- orthorhombic InGaSSe [Pmn2₁], (100) facet, 5.8 Å film: HISS ionization potential 6.28 eV